DFT results

B-diniobium pentoxide (C2/c, #15), Li$_{Nb}$, 1 in 8 by r²SCAN → cell spin magnetic moment 4 μ_B, maximum spin magnetic moment on a single atom 1.372 μ_B
rhombohedral MnFe$_{2}$Ni$_{2}$ (R$\bar{3}$m, #166), (0001) face, 4.0 Å film by r2SCAN+rVV10 → electronic density of states near the Fermi level (within about 0.2 eV) 0.858 states/eV per atom, spin polarisation of the electronic states near the Fermi level -65.85 %, maximum spin magnetic moment on a single atom 3.744 μ_B
orthorhombic Sr$_{3}$Pd$_{6}$Sn$_{3}$AsP$_{2}$ (Fmm2, #42) by SOGGA → electronic density of states near the Fermi level (within about 0.4 eV) 0.460 states/eV per atom
orthorhombic samarium oxide fluoride (Pnma, #62), (100) face, 6.1 Å film by GGA-PBEsol → mean distance to the closest neighbouring atom 2.233 angstrom, slab thickness between the outermost nuclei 7.549 angstrom, minimum distance between any two atoms 2.163 angstrom
PdFe5Pt (Cm) by SevenNet-0 (machine-learned potential) → Voigt–Reuss–Hill shear modulus 54.79 GPa, VRH-averaged elastic modulus E 147.5 GPa, frequency of the highest optical mode at Γ in the computed cell 263.4 1/cm, ν (Hill average) 0.346, longitudinal wave speed c$_{L}$ in a polycrystal 4.650 km/s, S-wave velocity of the polycrystalline material 2.254 km/s
tetragonal TiRhCoIn (I$\bar{4}$m2, #119), Mn$_{Co}$, 1 in 8 by vdW-DF2 → electronic density of states near the Fermi level (within about 0.4 eV) 0.614 states/eV per atom, spin polarisation of the electronic states near the Fermi level 1.11 %, cell spin magnetic moment 1.068 μ_B, maximum spin magnetic moment on a single atom 0.922 μ_B
rhombohedral ZnCdSn$_{2}$O$_{6}$ (R3, #146) by HSE → volume 11.8 A^3/atom
L12 TiAl3 (Pm-3m), Zn substituting for Al, 1 in 24 by MS-PBEl → electronic density of states near the Fermi level (within about 0.4 eV) 0.506 states/eV per atom
monoclinic In$_{2}$GaSe$_{3}$ (C2/m, #12), neutral V$_{In}$ (next to 1 In and 3 Se), 36-atom cell, from the pure elements by r2SCAN+D3(BJ) → defect formation enthalpy ΔH$_{f}$ 3.34 eV
tetragonal La$_{2}$Ni$_{3}$AuAs$_{4}$ (P$\bar{4}$m2, #115), neutral V$_{Au}$, 40-atom cell, from the pure elements by HSE (remark: doubtful: it includes the strain energy of another functional's geometry) → defect formation enthalpy ΔH$_{f}$ 0.09 eV
tetragonal ScV$_{4}$Ru$_{5}$ (P4/mmm, #123), (110) face, 8.5 Å film by HSE → electronic density of states near the Fermi level (within about 0.2 eV) 0.485 states/eV per atom
hexagonal europium (P6$_{3}$/mmc, #194), (10$\bar{1}$1) face, 11.6 Å film by GGA-PBEsol (remark: doubtful) → electronic density of states near the Fermi level (within about 0.2 eV) 1.953 states/eV per atom
Ti3Al (I4/mmm), (100) surface, 5.9 Å film by HSE12s (remark: doubtful: it includes the strain energy of another functional's geometry) → surface energy 2.03 J/m2
rhombohedral Pd$_{2}$AuSn$_{4}$ (R$\bar{3}$m, #166) by OFR2 → electronic density of states near the Fermi level (within about 0.4 eV) 0.356 states/eV per atom
CoNi2Cu (I-4m2), neutral Ni vacancy (site 1 of 2), 36-atom cell by GGA-PBEsol → electronic density of states near the Fermi level (within about 0.4 eV) 1.208 states/eV per atom, spin polarisation of the electronic states near the Fermi level -66.03 %, cell spin magnetic moment 24.92 μ_B, maximum spin magnetic moment on a single atom 1.735 μ_B
CoPt2Ni3 (Cm), (010) surface, 7.9 Å film by GGA-PBEsol → work function 4.92 eV
tetragonal HfTaNb (P4/nmm, #129) by DFT-LDA → electronic density of states near the Fermi level (within about 0.4 eV) 1.468 states/eV per atom
rhombohedral cadmium carbodiimide (R$\bar{3}$m, #166) by WC (remark: doubtful: it includes the strain energy of another functional's geometry) → heat of formation 0.07 eV atom⁻¹
orthorhombic Ta$_{5}$W$_{6}$Mo (Immm, #71), neutral V$_{W}$ (next to 2 Mo and 6 Ta), 24-atom cell by optPBE-vdW → electronic density of states near the Fermi level (within about 0.4 eV) 0.754 states/eV per atom
orthorhombic LaCrS$_{3}$ (Pnma, #62), (010) face, 3.8 Å film by HSEsol → maximum spin magnetic moment on a single atom 2.859 μ_B
tetragonal MgLa$_{2}$Pt$_{3}$Sn$_{4}$ (P$\bar{4}$m2, #115), neutral V$_{La}$, 30-atom cell, from the pure elements by r²SCAN (remark: doubtful) → defect formation enthalpy ΔH$_{f}$ 4.44 eV
orthorhombic SrMg$_{2}$Ti$_{2}$O$_{7}$ (Imm2, #44), neutral Mg$_{Ti}$, 24-atom cell by GGA-PBEsol (remark: doubtful: the moment doesn't fit the electron count, so bands are partly filled on this k-mesh) → cell spin magnetic moment 1.875 μ_B, maximum spin magnetic moment on a single atom 0.353 μ_B
hexagonal Ti$_{4}$C$_{2}$AsSe (P$\bar{6}$m2, #187), neutral V$_{Ti}$ (site 1 of 2), 32-atom cell by r²SCAN → electronic density of states near the Fermi level (within about 0.4 eV) 0.454 states/eV per atom
tetragonal WMo$_{4}$Rh$_{5}$ (P4/mmm, #123), Pd$_{Rh}$ (site 3 of 3), 20% Pd by r²SCAN → electronic density of states near the Fermi level (within about 0.4 eV) 0.641 states/eV per atom
monoclinic La$_{2}$Ir$_{2}$Al$_{3}$ (C2/m, #12) by GGA-PBEsol → heat of formation -0.77 eV atom⁻¹
NiFe, (110) film, about 10 Å thick ({110} on the underlying cubic axes), with Mn for the outermost Fe by vdW-DF-cx → work function 3.70 eV
rhombohedral K$_{4}$CdBi$_{2}$ (R$\bar{3}$m, #166) by PET-MAD-S 1.6 (machine-learned potential) → compression modulus 12 GPa
trigonal Ba$_{3}$SrTa$_{2}$O$_{9}$ (P$\bar{3}$m1, #164) by HSE → calculated width of the largest electronic gap close to E$_{F}$ 5.052 eV, calculated HOMO-LUMO gap 5.052 eV
Zr6SnBi2 (P-62m), (10-10) surface, 13.3 Å film by SOGGA → electronic density of states near the Fermi level (within about 0.2 eV) 0.974 states/eV per atom
CsKNa2SeTe (P4mm) by GGA-PBEsol → Voigt–Reuss–Hill shear modulus 9.33 GPa, VRH-averaged elastic modulus E 23.96 GPa, C11 35.31 GPa, C12 7.30 GPa, C13 13.82 GPa, C33 26.11 GPa
trigonal Cu$_{2}$In$_{3}$ (P$\bar{3}$m1, #164), Zn$_{In}$ (11-fold site), 1 in 18 by PET-OMat-S (machine-learned potential) → energy of substitution -0.06 eV
hexagonal HfV$_{6}$Ge$_{6}$ (P6/mmm, #191) by PET-MAD-S 1.6 (machine-learned potential) → volume 15.0 A^3/atom